Simulation summary

## amorphous In-Ga-Zn oxide (In:Ga:Zn = 1:1:2), O atom (bonded to 1 Ga and 2 Zn; 3.65 Å from the defect) at an O vacancy holding two H (charge +2; as one H on metal and a hydroxyl; the missing O was bonded to 1 Ga and 2 Zn; nearest metals Ga at 1.9 Å, Zn at 2.0 Å, Zn at 2.5 Å, Ga at 3.3 Å and Zn at 3.4 Å)
HSE06 on r2SCAN geometries results
remark: such values missed their lab check; a learned potential made the glass
C_Q(¹⁷O): -3.49 MHz

## amorphous mixed oxide of indium, gallium and zinc in the atomic proportions 1:4:1, O atom (bonded to 3 Ga; 3.28 Å from the defect) at an O vacancy (charge +2; the missing O was bonded to 3 In and 1 Ga; nearest metals In at 2.4 Å, In at 2.5 Å, In at 2.5 Å, Ga at 2.5 Å and Ga at 3.2 Å)
r2SCAN meta-GGA results
remark: such values missed their lab check; a learned potential made the glass; includes a lasting rearrangement of the glass
C_Q(¹⁷O): 3.24 MHz
electric field gradient asymmetry parameter: 0.72

## a-InGaO (In:Ga = 1:2), O atom (bonded to 3 Ga; 3.44 Å from the defect) at an O vacancy (charge 0; the missing O was bonded to 1 In and 2 Ga; nearest metals In at 1.7 Å, Ga at 1.8 Å, Ga at 2.8 Å, Ga at 3.1 Å and In at 3.3 Å)
LAK on r2SCAN geometries results
remark: such values missed their lab check; a learned potential made the glass; includes a lasting rearrangement of the glass
C_Q(¹⁷O): 5.71 MHz

## a-GaZnO (Ga:Zn = 1:2), O atom (bonded to 1 Ga and 2 Zn; 3.46 Å from the defect) at an O vacancy (charge 0; the missing O was bonded to 4 Zn; nearest metals Zn at 1.5 Å, Zn at 1.6 Å, Zn at 1.9 Å, Zn at 2.2 Å and Zn at 3.1 Å)
HSE06 on r2SCAN geometries results
remark: such values missed their lab check; a learned potential made the glass
C_Q(¹⁷O): 5.14 MHz

## amorphous Ga2O3, O atom (neighbours Ga at 1.91 Å (which has 5 O), Ga at 1.92 Å (4 O), Ga at 1.96 Å (4 O); 2.16 Å from the defect) at an O vacancy (charge +2; the missing O was bonded to 3 Ga; nearest metals Ga at 1.9 Å, Ga at 2.4 Å, Ga at 2.7 Å, Ga at 3.0 Å and Ga at 3.2 Å)
r2SCAN meta-GGA results
remark: such values missed their lab check; a learned potential made the glass
C_Q(¹⁷O): 6.74 MHz
electric field gradient asymmetry parameter: 0.38

## amorphous In-Ga oxide (In:Ga = 1:5), O atom (bonded to 3 Ga; 2.93 Å from the defect) at an O vacancy holding two H (charge +2; as one H on metal and a hydroxyl; the missing O was bonded to 1 In and 2 Ga; nearest metals Ga at 1.8 Å, Ga at 1.9 Å, In at 2.5 Å, Ga at 3.2 Å and Ga at 3.6 Å)
HSE06 on r2SCAN geometries results
remark: such values missed their lab check; a learned potential made the glass
C_Q(¹⁷O): 6.05 MHz

## amorphous mixed oxide of indium, gallium and zinc in the atomic proportions 2:3:1, O atom (bonded to 2 Ga and 1 Zn at 1.81 to 1.93 Å), undefected host, quenched structure no. 7
r2SCAN meta-GGA results
remark: such values missed their lab check; a learned potential made the glass
C_Q(¹⁷O): 4.59 MHz
electric field gradient asymmetry parameter: 0.70

## amorphous Ga-Zn oxide (Ga:Zn = 2:1), O atom (bonded to 2 Ga and 1 Zn at 1.86 to 1.97 Å), defect-free, quenched sample 6
r2SCAN meta-GGA results
remark: such values missed their lab check; a learned potential made the glass
C_Q(¹⁷O): 5.32 MHz
electric field gradient asymmetry parameter: 0.11

## a-InZnO (In:Zn = 1:3), O atom (bonded to 1 In and 3 Zn; 3.05 Å from the defect) at an O vacancy (charge +2; the missing O was bonded to 1 In and 3 Zn; nearest metals Zn at 2.2 Å, Zn at 2.4 Å, Zn at 2.4 Å, In at 2.6 Å and Zn at 3.1 Å)
LAK on r2SCAN geometries results
remark: such values missed their lab check; a learned potential made the glass
C_Q(¹⁷O): 2.82 MHz

## a-GaZnO (Ga:Zn = 5:1), O atom (bonded to 3 Ga at 1.87 to 2.04 Å), undefected host, quenched structure no. 5
r2SCAN meta-GGA results
remark: such values missed their lab check; a learned potential made the glass
C_Q(¹⁷O): 4.73 MHz
electric field gradient asymmetry parameter: 0.44

## amorphous In-Ga-Zn oxide (In:Ga:Zn = 2:1:3), O atom (neighbours Zn at 1.90 Å (which has 4 O), Zn at 1.97 Å (4 O), Zn at 1.99 Å (4 O), In at 2.17 Å (5 O); 2.78 Å from the defect) at an O vacancy holding one H (charge -1; as H on metal; the missing O was bonded to 1 In, 1 Ga and 1 Zn; nearest metals Zn at 1.7 Å, Ga at 1.7 Å, In at 2.3 Å, In at 2.8 Å and Zn at 3.2 Å)
LAK on r2SCAN geometries results
remark: such values missed their lab check; a learned potential made the glass; it may ionize in a larger cell; metals trap two of the electrons, and in HSE06 such forms are almost never as stable as charge +1; the sign means little, as η is near 1
C_Q(¹⁷O): 1.69 MHz
electric field gradient asymmetry parameter: 0.93

## amorphous In-Zn oxide (In:Zn = 2:1), O atom (bonded to 3 In and 1 Zn; to 4 In without the defect; 3.03 Å from the defect) at an O vacancy (charge +2; the missing O was bonded to 4 In; nearest metals In at 2.4 Å, In at 2.4 Å, In at 2.7 Å, In at 2.9 Å and Zn at 3.6 Å)
HSE06 on r2SCAN geometries results
remark: such values missed their lab check; a learned potential made the glass
C_Q(¹⁷O): -2.98 MHz

## amorphous mixed oxide of indium, gallium and zinc in the atomic proportions 2:1:2, O atom (bonded to 2 In, 1 Ga and 1 Zn; 3.31 Å from the defect) at interstitial H (charge -1; as a hydroxyl; nearest metals Zn at 2.4 Å, Zn at 2.5 Å, In at 2.7 Å, In at 2.9 Å and In at 3.0 Å)
HSE06 on r2SCAN geometries results
remark: such values missed their lab check; a learned potential made the glass; it may ionize in a larger cell; metals trap two of the electrons, and in HSE06 such forms are almost never as stable as charge +1; includes a lasting rearrangement of the glass
C_Q(¹⁷O): -3.78 MHz

## amorphous mixed oxide of indium, gallium and zinc in the atomic proportions 4:1:1, O atom (bonded to 1 In and 3 Zn at 1.99 to 2.22 Å), undefected host, quenched structure no. 5
HSE06 on r2SCAN geometries results
remark: such values missed their lab check; a learned potential made the glass
C_Q(¹⁷O): -1.90 MHz

## a-GaZnO (Ga:Zn = 1:5), O atom (bonded to 4 Zn; 3.09 Å from the defect) at an O vacancy holding one H (charge +1; as H on metal; the missing O was bonded to 1 Ga and 2 Zn; nearest metals Ga at 1.8 Å, Zn at 1.9 Å, Zn at 2.4 Å, Zn at 3.3 Å and Zn at 3.6 Å)
HSE06 on r2SCAN geometries results
remark: such values missed their lab check; a learned potential made the glass
C_Q(¹⁷O): -1.39 MHz

## a-InZnO (In:Zn = 1:2), O atom (bonded to 2 In and 2 Zn; 2.77 Å from the defect) at an O vacancy (charge +2; the missing O was bonded to 2 In and 2 Zn; nearest metals Zn at 2.2 Å, In at 2.5 Å, Zn at 2.6 Å, In at 2.6 Å and Zn at 3.3 Å)
r2SCAN meta-GGA results
remark: such values missed their lab check; a learned potential made the glass
C_Q(¹⁷O): -2.02 MHz
electric field gradient asymmetry parameter: 0.54

## amorphous In-Zn oxide (In:Zn = 5:1), O atom (bonded to 3 In and 1 Zn; 3.04 Å from the defect) at an O vacancy holding two H (charge +2; as one H on metal and a hydroxyl; the missing O was bonded to 2 In and 1 Zn; nearest metals Zn at 1.9 Å, In at 2.3 Å, In at 2.5 Å, Zn at 2.7 Å and In at 3.4 Å)
LAK on r2SCAN geometries results
remark: such values missed their lab check; a learned potential made the glass
C_Q(¹⁷O): 2.68 MHz

## amorphous In-Ga oxide (In:Ga = 1:1), O atom (bonded to 3 Ga at 1.82 to 1.97 Å), defect-free, quenched sample 5
HSE06 on r2SCAN geometries results
remark: such values missed their lab check; a learned potential made the glass
C_Q(¹⁷O): 4.82 MHz

## amorphous mixed oxide of indium, gallium and zinc in the atomic proportions 3:2:1, O atom (bonded to 3 In and 1 Ga at 1.87 to 2.37 Å), undefected host, quenched structure no. 6
HSE06 on r2SCAN geometries results
remark: such values missed their lab check; a learned potential made the glass
C_Q(¹⁷O): 3.15 MHz

## amorphous In-Ga oxide (In:Ga = 2:1), O atom (bonded to 2 In and 1 Ga; 3.70 Å from the defect) at interstitial H (charge +1; as a hydroxyl; nearest metals In at 2.5 Å, Ga at 2.6 Å, In at 2.6 Å, Ga at 2.8 Å and In at 2.8 Å)
HSE06 on r2SCAN geometries results
remark: such values missed their lab check; a learned potential made the glass
C_Q(¹⁷O): 5.69 MHz

## amorphous In-Ga-Zn oxide (In:Ga:Zn = 1:2:1), O atom (bonded to 2 In and 2 Zn; 3.66 Å from the defect) at an O vacancy (charge +2; the missing O was bonded to 2 Ga and 1 Zn; nearest metals Zn at 2.1 Å, Ga at 2.3 Å, Ga at 2.9 Å, Ga at 3.0 Å and Zn at 3.7 Å)
HSE06 on r2SCAN geometries results
remark: such values missed their lab check; a learned potential made the glass
C_Q(¹⁷O): -4.22 MHz

## amorphous In2O3 (a-In2O3), O atom (bonded to 4 In; 3.96 Å from the defect) at interstitial H (charge -1; as a hydroxyl; nearest metals In at 2.6 Å, In at 2.7 Å, In at 2.8 Å, In at 2.8 Å and In at 2.9 Å)
LAK on r2SCAN geometries results
remark: such values missed their lab check; a learned potential made the glass; metals trap two of the electrons, and in HSE06 such forms are almost never as stable as charge +1; includes a lasting rearrangement of the glass; the sign means little, as η is near 1
C_Q(¹⁷O): 1.47 MHz

## reduced-density amorphous InGaZnO4 (ρ = 4.75 g cm⁻³), O atom (bonded to 1 In, 1 Ga and 1 Zn; to 2 In, 1 Ga and 1 Zn without the defect; 2.19 Å from the defect) at an O vacancy (charge +2; the missing O was bonded to 1 In, 1 Ga and 2 Zn; nearest metals Zn at 1.9 Å, Ga at 2.2 Å, In at 2.6 Å, Zn at 2.7 Å and Zn at 3.0 Å)
LAK on r2SCAN geometries results
remark: such values missed their lab check; a learned potential made the glass; includes a lasting rearrangement of the glass
C_Q(¹⁷O): 5.91 MHz